formula; case; theory; remark; result
Mo(110)-(2×1)-O (0.5 ML, threefold hollow sites); "tricarbonyl(trimethylenemethane)ruthenium adsorbed on a full inhibitor layer of butanethiol (bound by BuSH → C4H9S* + ½ H2; 5.0 per nm²), 1.82 nm² surface unit cell"; transition-state theory on optB88-vdW//r²SCAN+rVV10; "not checked against measurements; with estimated vibrations"; "log10 of the molecular desorption rate constant in s⁻¹ at 150 °C 10.1; log10 of the molecular desorption rate constant in s⁻¹ at 250 °C 11.6; log10 of the molecular desorption rate constant in s⁻¹ at 350 °C 12.5"
a-SiO2 slab with 4.1 surface OH per nm²; "tetrakis(dimethylamido)hafnium adsorbed on a full inhibitor layer of octylphosphonic acid (bound by OctPO3H2 + OH* → PC8H18O3* + H2O; 4.1 per nm²), less one molecule per cell,, 1.45 nm² surface unit cell"; transition-state theory on rev-vdW-DF2//r²SCAN+rVV10; "not checked against measurements; one patch of a glass that a learned potential made; the reference layer relaxed to a lower form; the slab has a lower form; with estimated vibrations"; log10 of the molecular desorption rate constant in s⁻¹ at 150 °C 11.9
TiN (100), bare; "tricarbonyl(1,3-cyclohexadiene)ruthenium adsorbed on a full inhibitor layer of aniline (bound by aniline → C6H6N* + ½ H2; 4.5 per nm²), 1.78 nm² surface unit cell"; transition-state theory on optB88-vdW//r²SCAN+rVV10; "not checked against measurements; with estimated vibrations"; log10 of the molecular desorption rate constant in s⁻¹ at 150 °C 12.0
hydroxylated monoclinic ZrO2(-111), with 4.5 bridging OH per nm²; "HfCl4 adsorbed on a full inhibitor layer of acetylacetone (enol) (bound by Hacac + OH* → C5H7O2* + H2O; 3.0 per nm²), less one molecule per cell,, 1.33 nm² cell"; transition-state theory on HSE06-D3(BJ)//r²SCAN+rVV10; "not checked against measurements; the reference layer relaxed to a lower form; with estimated vibrations"; "log10 of the molecular desorption rate constant in s⁻¹ at 150 °C -8.2; log10 of the molecular desorption rate constant in s⁻¹ at 250 °C -2.9; log10 of the molecular desorption rate constant in s⁻¹ at 350 °C 0.6"